DFT results

[r2SCAN meta-GGA] NpRb2O3 (Cmc2_1): magnetization = 0.27 T